Computed values

formula, space group, functional, remark, net magnetization [μ_B/atom]
tetragonal La6Fe9Al5, I4/mcm, DFT (r2SCAN), the magnetic order is undecided, 1.09